{"compound": "cubic BaZrO3", "space_group": "Pm-3m", "system": "Br substituting for O, 1 in 24", "method": "BEEF-vdW", "remark": "doubtful", "total spin moment ms of the cell [Bohr magnetons]": 0.039, "maximum local spin moment [Bohr magnetons]": 0.029}
{"compound": "orthorhombic Ba4Ti3O10", "space_group": "Fmm2", "system": "P substituting for O (site 2 of 4), on 1 of 20 sublattice sites", "method": "HSE06", "total spin moment ms of the cell [Bohr magnetons]": 1, "maximum local spin moment [Bohr magnetons]": 0.789}